Computed values

- bare 4H-SiC(11-20), surface Si atom (bonded to 3 C, and to Cl of the adsorbate; level with the adsorbate-free surface's top heavy atom) beside reacted HCl (split into Cl (on Si) and H (on C)), coverage 0.93 per nm²: r²SCAN ΔSCF on r²SCAN+rVV10 geometries (remark: other products may be lower) Si 2p3/2 BE (vs. E_vac of the adsorbate-free surface, one-point calibration to experiment) 105.63 eV, Si 2p3/2 binding energy shift relative to the substrate peak 0.10 eV, initial-state contribution to the Si 2p3/2 core-level shift relative to the substrate peak -0.12 eV, final-state component of the Si 2p3/2 CLS (referenced to the substrate line) 0.22 eV
- Si0.5Ge0.5(100)-(2×1), with one Cl on each dimer atom, surface Si atom (bonded to Si and 2 Ge, and to C of the adsorbate; 2.0 Å below the adsorbate-free surface's top heavy atom) beside reacted AlMe3 (split into C2H6AlCl (with Cl from the slab, on Cl) and CH3 (on Si)), coverage 0.82 per nm²: HSE06 ΔSCF on r²SCAN+rVV10 geometries (remark: its lab check passed, but had no case like this; one random arrangement of the alloy; other products may be lower) Si 2p3/2 BE (vs. E_vac of the adsorbate-free surface, one-point calibration to experiment) 105.52 eV, Si 2p3/2 binding energy shift relative to the substrate peak 0.08 eV
- hydroxyl-covered anatase TiO2(001) with a terminal OH density of 4.7 × 10¹⁴ cm⁻², Si atom (in Cl3Si; bonded to 3 Cl, and to O of the surface) of the adsorbed product of the step O-H* + SiCl4 → O-SiCl3* + HCl, surface concentration Γ = 0.78 nm⁻²: HSE06 ΔSCF on r²SCAN+rVV10 geometries (remark: its lab check passed, but had no case like this; the real surface's full reconstruction is left out; the product may have lower forms) Si 2p3/2 BE (vs. E_vac of the adsorbate-free surface, one-point calibration to experiment) 108.86 eV
- SiO2(101) (α-cristobalite, single SiOH: 4.9 nm⁻²), Si atom (in C4H12NOSi; bonded to H, O and N, and to O of the surface) of the adsorbed product of the step O-SiH2(NHtBu)* + OH → O-SiH(NHtBu)(OH)* + H (earlier: SiH2(NHtBu)2 binds at O-H and loses NHtBu as tBuNH2), surface concentration Γ = 0.61 nm⁻²: HSE06 ΔSCF on r²SCAN+rVV10 geometries (remark: its lab check passed, but had no case like this; the product may have lower forms) Si 2p3/2 BE (vs. E_vac of the adsorbate-free surface, one-point calibration to experiment) 107.74 eV, Si 2p3/2 binding energy shift relative to the substrate peak -0.95 eV